Calculated properties

[PBEsol on r2SCAN geometries] tetragonal IrO2 [P4_2/mnm], substitutional Sn impurity at the O site, rich limits from the elemental reference phases or the onset of spontaneous vacancy formation, neglecting secondary compound phases (remark: not checked against measurements): solution energy (Ir-rich, Sn from bulk Sn) = 5.31 eV, solution energy (O-rich, Sn from bulk Sn) = 6.63 eV
[RPBE on rescaled r2SCAN geometries] hexagonal Ti2AlN [P6_3/mmc], fluorine trapped by the aluminum vacancy, Al vacancy creation plus F insertion beside 3 Ti, chemical potentials set by F2 gas and pure aluminum (remark: not checked against measurements): solution energy (without zero-point energy) = -1.00 eV, solution energy (with zero-point energy from r2SCAN) = -0.97 eV
[PBEsol on r2SCAN geometries] trigonal Ta2C [P-3m1], substitutional In impurity at the C site, rich limits from the elemental reference phases or the onset of spontaneous vacancy formation, neglecting secondary compound phases (remark: not checked against measurements): solution energy (Ta-rich, In from bulk In) = 7.50 eV, solution energy (C-rich, In from bulk In) = 9.50 eV
[PBEsol on r2SCAN geometries] hexagonal Pd2Si [P-62m], substitutional Li impurity at the Si site, lowest-energy inequivalent site (remark: not checked against measurements): solution energy (against bulk Li and bulk Si) = 1.11 eV
[RPBE on r2SCAN geometries] an extra Y atom in amorphous Ru37Ta37N26, relaxed from the largest voids, mean over sites (remark: not checked against measurements; a learned potential made the glass): solution energy (against bulk Y) = -0.49 eV
[optB86b-vdW on r2SCAN geometries] tetragonal Mo2N [I4_1/amd], substitutional Hf impurity at the Mo site (remark: not checked against measurements; the host's order may not be its lowest; the perfect host can distort, which makes this less sure; may not be converged with the cell's size): solution energy (against bulk Hf and bulk Mo) = -1.99 eV
[r²SCAN] TiSi2 [Cmcm], interstitial Pd (remark: not checked against measurements): solution energy (against bulk Pd) = 1.58 eV
[DD-PBE0 on r2SCAN geometries] amorphous HfAl2O5 with one added Rh atom, charge state -1, EF at midgap, averaged over the lowest-energy site of each cell (remark: not checked against measurements; a learned potential made the glass; the glass settled further in some cells): solution energy (against a free Rh atom) = -0.64 eV